Calculated properties

Compound & Symmetry & System & Theory & Result \\
\hline
AgCrZrS$_{4}$ & Imma & at 600 K & r2SCAN & κ$_{L}$ along a in a single 100 nm grain 1.1 W/mK; intragrain lattice thermal conductivity along b for a grain size of 100 nm 1.2 W/mK; c-axis lattice thermal conductivity of a single 100 nm grain 0.71 W/mK \\
InSnMoO$_{6}$ & P4$_{2}$nm & - & r2SCAN+U & calculated smallest direct gap 1.99 eV; calculated energy gap including spin-orbit interaction 1.94 eV \\